First-principles data

1. YCuAs2 (space group I4/mmm): DFT-r2SCAN states at the Fermi level per eV per atom of its element (Y 4d) 0.12, states at the Fermi level per eV per atom of its element (Cu 3d) 0.093, states at the Fermi level per eV per atom of its element (As 4s) 0.019, states at the Fermi level per eV per atom of its element (As 4p) 0.23
2. Cu3LaCa (space group Cmcm, #63): DFT-r2SCAN states at the Fermi level per eV per atom of its element (Ca 3d) 0.49, states at the Fermi level per eV per atom of its element (La 5d) 1.08, states at the Fermi level per eV per atom of its element (La 4f) 0.11, states at the Fermi level per eV per atom of its element (Cu 3d) 0.063